Q: What does r2SCAN+rVV10 give for a loss peak (mostly the O-H stretch of hydrogen-bonded OH bonded to Si) in the infrared difference spectrum (after less before, reacting groups only, field normal to the surface, 20 cm-1 line width) of the step O-H* + SiMe3(NEt2) → O-SiMe2(NEt2)* + CH4 on amorphous SiO2 with 4.1 OH per nm² (1.5 nm² cell) (remark: not checked against measurements; one small patch, and a learned potential made the glass; the product may have lower forms)?
A: The IR band strength lost per cell, taken as that of one line with the same peak amplitude is 12 km/mol.